At the binary-encounter-Bethe (BEB) theory on G0W0 levels//ωB97X-D3(BJ) level, gaseous PhNHMe (name: N-methylaniline) (remark: this method missed its lab check) shows a total electron-impact ionization cross section at the peak of 20.0 Å².

According to binary-encounter-Bethe (BEB) theory on Hartree-Fock orbitals with an ωB97M-V threshold, gaseous In(OAc) (name: (acetato)indium) (remark: this method missed its lab check) has a total electron-impact ionization cross section at the peak of 10.8 Å².